DFT results

crystal & symmetry & case & method & computed VBM–CBM gap [eV] \\
\hline
Sc2PSe & P4/mmm & in the Sc2AsSe lattice & HSEsol & 0.00 \\